Crystal, Space group, System, Method, Remark, Result
tetragonal TiMnAl2 intermetallic, P4/mmm, "(110) slab, 7.8 Å film", PBEsol, doubtful, magnetic moment 0.54 μB per atom
tetragonal CrRu2Co intermetallic, P4/mmm, "neutral antisite ruthenium on the chromium sublattice (RuCr), 32-atom cell", PBEsol, doubtful, net spin moment of the cell 0.978 μB